When the (11-20) facet of trigonal CoNiCu6 (space group P3m1) (t_film = 6.2 Å) is calculated with r2SCAN+rVV10, the density of states within about 0.2 eV of the Fermi level is 0.489 states/eV per atom, the spin polarisation near the Fermi level is -41.35 % and the largest spin moment on one atom is 2.097 μB.
We ran GGA-PBEsol on the (11-20) facet of rhombohedral ordered InAs0.4Sb0.6 (space group R-3m) (t_film = 8.2 Å) (remark: doubtful) and found that its density of states within about 0.2 eV of the Fermi level is 0.431 states/eV per atom.
We ran GGA-PBEsol on the (001) surface of YZn2Sn2 (space group Cmcm) (8.6 Å film) and found that its density of states within about 0.2 eV of the Fermi level is 0.590 states/eV per atom.
We ran GGA-PBEsol on RuCoCu2Al6 (space group P3m1) and found that its density of states within about 0.2 eV of the Fermi level is 0.345 states/eV per atom, its shear modulus (Hill average) is 78.56 GPa, its Young's modulus (Hill average) is 197.0 GPa, its elastic constant C11 is 229.3 GPa, its elastic constant C12 is 88.39 GPa and its elastic constant C13 is 70.29 GPa.
When the (111) facet of cubic La6In2N (space group Fm-3m) (t_film = 11.6 Å) is calculated with GGA-PBEsol, the density of states within about 0.2 eV of the Fermi level is 1.263 states/eV per atom.
When the (100) surface of MgHfBi (space group P4/nmm) (10.8 Å film) is calculated with r2SCAN+SOC, the density of states within about 0.2 eV of the Fermi level is 0.436 states/eV per atom.
We ran HISS on a (0001) film of Mg2CuAl (about 13 Å thick (on the ordered crystal's own axes)) and found that its density of states within about 0.2 eV of the Fermi level is 0.288 states/eV per atom.
When the (110) surface of Sc5ZrIn4 (space group P4/mmm) (7.0 Å film) is calculated with HSE, the density of states within about 0.2 eV of the Fermi level is 0.708 states/eV per atom.
We ran HSE on the (10-10) surface of Hf3IrAu2Al3 (space group P-62m) (11.6 Å film) and found that its density of states within about 0.2 eV of the Fermi level is 0.331 states/eV per atom.
We ran r²SCAN on a (11-20) film of InGaTe (ca. 8 Å thick) and found that its density of states within about 0.2 eV of the Fermi level is 0.226 states/eV per atom.
When a (001) film of In2Se (about 9 Å thick, with Tl for the outermost In) is calculated with GGA-PBEsol, the density of states within about 0.2 eV of the Fermi level is 0.223 states/eV per atom.
We ran GAM on the (10-10) surface of La3CoGa3Sn2 (space group P-62m) (6.4 Å film) and found that its density of states within about 0.2 eV of the Fermi level is 0.752 states/eV per atom.
When Ti3Ru (space group Immm) is calculated with HSEsol, the density of states within about 0.2 eV of the Fermi level is 0.762 states/eV per atom and the mean Fermi velocity is 3.224 10⁵ m/s.
We ran LDA on monoclinic TiMn2S6 (space group C2/m) and found that its density of states within about 0.2 eV of the Fermi level is 0.379 states/eV per atom, its spin polarisation near the Fermi level is -23.49 % and its largest spin moment on one atom is 2.656 μB.
When tetragonal GdAu2Si2 (space group I4/mmm) is calculated with HSE, the density of states within about 0.2 eV of the Fermi level is 0.200 states/eV per atom, the spin polarisation near the Fermi level is -0.87 % and the largest spin moment on one atom is 7.106 μB.
We ran r2SCAN+SOC on the (10-10) facet of rhombohedral PdRhSe3 (space group R-3) (t_film = 7.3 Å) and found that its density of states within about 0.2 eV of the Fermi level is 0.536 states/eV per atom.
We ran MS1 on the (100) facet of tetragonal Ti5IrGa2 (space group I4/mmm) (t_film = 9.0 Å) and found that its density of states within about 0.2 eV of the Fermi level is 1.051 states/eV per atom.
We ran GGA-PBEsol on the (010) surface of La2Co2Ge2N (space group C2/m) (3.9 Å film) and found that its density of states within about 0.2 eV of the Fermi level is 0.736 states/eV per atom.
We ran HSE on the (100) facet of tetragonal Ti2IrSi2 (space group P4/mbm) (t_film = 6.1 Å) and found that its density of states within about 0.2 eV of the Fermi level is 0.545 states/eV per atom.
When the (010) facet of monoclinic Sc2CoSiGe (space group C2/m) (t_film = 5.9 Å) is calculated with HSE, the density of states within about 0.2 eV of the Fermi level is 0.424 states/eV per atom.
We ran HSE on the (001) facet of monoclinic Ba3Au4Cu2 (space group C2/m) (t_film = 8.7 Å) (remark: doubtful) and found that its density of states within about 0.2 eV of the Fermi level is 0.287 states/eV per atom.
We ran GGA-PBEsol on trigonal Y2HfN3 (space group P-3m1) and found that its density of states within about 0.2 eV of the Fermi level is 0.180 states/eV per atom, its shear modulus (Hill average) is 150.8 GPa, its Young's modulus (Hill average) is 363.7 GPa, its elastic constant C11 is 399.0 GPa, its elastic constant C12 is 102.2 GPa and its elastic constant C13 is 114.8 GPa.
We ran SOGGA on a (100) film of Zr4N5 (ca. 11 Å thick) and found that its density of states within about 0.2 eV of the Fermi level is 0.155 states/eV per atom.
We ran GGA-PBEsol on a (100) film of CdCoOS (film thickness ~11 Å, plane indexed on the ordered lattice, Ca replacing the outermost Cd atoms) (remark: doubtful: the cells may differ in a second way, such as a distortion that only some of them made, so their differences needn't come from the stated change) and found that its density of states within about 0.2 eV of the Fermi level is 0.445 states/eV per atom, its spin polarisation near the Fermi level is -84.26 % and its largest spin moment on one atom is 2.198 μB.